Task: estimate the r²SCAN result for half-Heusler MgPtSb.
Answer: formation energy per atom -0.79 eV per atom